DFT results

Task: estimate the r²SCAN+rVV10 result for a neutral ruthenium monovacancy (V_Ru) in K₂RuF₂Cl₄ [C2/m, #12] (36 atoms/cell).
Answer: theoretical largest energy gap near the Fermi level 0.351 eV and theoretical ε(lowest unoccupied) − ε(highest occupied) 0.000 eV

Task: estimate the PBEsol+DMFT result for V substituting for Pt (site 1 of 3) in Pt3Al [P4/mbm] (1 in 24) (remark: doubtful: the cell's symmetry or starting geometry may have kept it from a lower structure).
Answer: largest long-lived d-shell local moment in the paramagnetic state 1.162 μ_B and largest unscreened (instantaneous) d-shell local moment 2.064 μ_B

Q: What does EV93 give for a (101) film of BaCaAsF (~8 Å thick, indexed on the ordered crystal's axes, outermost Ca replaced by Pb)?
A: The electron affinity χ is 2.33 eV.

Q: What does DFT-PBEsol give for NbPtAg₃Pd [Pm, #6]?
A: The shear sound speed (polycrystalline) is 2.012 km s⁻¹ and the Debye temperature derived from elastic moduli is 267.9 K.

Task: estimate the PBEsol+DMFT result for gallium on the aluminum site (Ga_Al) in MnAl [P4/mmm, #123] (5% Ga doping).
Answer: largest long-lived d-shell local moment in the paramagnetic state 2.291 μ_B and largest unscreened (instantaneous) d-shell local moment 2.784 μ_B

Q: What does DFT-PBEsol give for a neutral cobalt-on-palladium antisite defect (Co_Pd) in Sc₄Rh₂CoPd [R-3m, #166] (32 atoms/cell) (remark: doubtful)?
A: The total spin magnetic moment of the cell is 0.587 μ_B.

Task: estimate the DFT (LDA) result for Hf2WTiC4 [R3m].
Answer: electronic density of states near the Fermi level (within about 0.2 eV) 0.257 states/eV per atom

Q: What does r²SCAN+D3(BJ) give for a neutral fluorine monovacancy (V_F) (site 2 of 3) in PdF₅ [C2/c, #15] (in the palladium-rich limit, using a cell of 36 atoms)?
A: The defect formation energy is -0.07 eV.

Task: estimate the DFT-PBEsol result for Sn₄Cd₂Te₅S [Cmmm, #65] (remark: doubtful: the cell and its end members may not have kept one structure).
Answer: enthalpy of mixing ΔH_mix from the I4/mmm end members Sn₂CdS₃ and Sn₂CdTe₃ 26.69 meV atom⁻¹

Q: What does r²SCAN+D3(BJ) give for the (010) face of Ti₂ZnGe₃ [Amm2, #38] (9.1 Å thick film)?
A: The electronic density of states near the Fermi level (within about 0.2 eV) is 0.712 states/eV per atom.

Q: What does SevenNet-l3i5 (machine-learned potential) give for lead on the molybdenum site (Pb_Mo) in TaW₆Mo [Cmmm, #65] (1 out of 4)?
A: The substitutional energy is 2.93 eV.

Task: estimate the optB88-vdW result for the (0001) face of Zr₃N₂ [R-3c, #167] (10.4 Å thick film).
Answer: electronic density of states near the Fermi level (within about 0.2 eV) 0.762 states/eV per atom

Q: What does HISS give for a sheet of Pt4S3Se5 [Cm] (1 layer) (remark: doubtful)?
A: The ionization potential is 6.37 eV.

Q: What does HISS give for a neutral hafnium-on-tin antisite defect (Hf_Sn) in HfSn₂GeO₈ [Cmmm, #65] (24 atoms/cell)?
A: The theoretical largest energy gap near the Fermi level is 5.073 eV and the theoretical ε(lowest unoccupied) − ε(highest occupied) is 5.073 eV.

Task: estimate the hybrid DFT (HSE06) result for the (10-10) face of Mn₃Sn [P6₃/mmc, #194] (4.6 Å thick film) (remark: doubtful).
Answer: electron work function 4.19 eV

Task: estimate the hybrid DFT (HSE06) result for Li₂BrI [I-42d, #122].
Answer: electron effective mass m* 0.37 m0

Q: What does DFT-PBEsol give for the (010) face of Ca₃Mg₂In₃ [Immm, #71] (4.9 Å thick film)?
A: The theoretical band gap is 0.00 eV.

Task: estimate the HSEsol result for the (100) face of Pd₃Ag₄ [Immm, #71] (4.2 Å thick film) (remark: doubtful).
Answer: electron work function 4.48 eV

Q: What does DFT-PBEsol give for the (100) face of Pd₈Ag [I4/mmm, #139] (8.3 Å thick film)?
A: The electron work function is 4.81 eV.

Task: estimate the DFT-PBEsol result for Y₃ScIn₂N₆ [Pmmm, #47].
Answer: formation enthalpy -1.21 eV/atom

Q: What does LAK give for Mn2FeTaO6 [R3]?
A: The max. atomic spin moment m_s is 4.480 μ_B.

Q: What does PET-OMAD-S (machine-learned potential) give for the (100) face of MgYAl₄ [Immm, #71] (8.9 Å thick film)?
A: The γ_surf is 1.07 J m-2.

Task: estimate the DFT-PBEsol result for a neutral barium monovacancy (V_Ba) in Ba₂PtInO₆ [Fm-3m, #225] (30 atoms/cell).
Answer: electronic density of states near the Fermi level (within about 0.4 eV) 0.653 states/eV per atom

Task: estimate the DFT-PBEsol result for selenium on the sulfur site (Se_S) (site 2 of 3) in Cd₅S₃Te₂ [Cm, #8] (1 out of 9).
Answer: theoretical ε(lowest unoccupied) − ε(highest occupied) 0.000 eV